Calculated properties

The reaction O-H* + CoCp2 → O-Co(C5H5)* + CpH (CoCp2 = bis(cyclopentadienyl)cobalt) on amorphous HfO$_{2}$ with 6.7 OH/nm² (1.19 nm² cell) was studied in rev-vdW-DF2//r2SCAN+rVV10 (remark: not checked against measurements; its electronic state is in doubt; one patch of a glass that a learned potential made), where its reaction energy (from the separated reactants to the separated products) equals 0.70 eV and its desorption energy of the gaseous product equals 0.94 eV.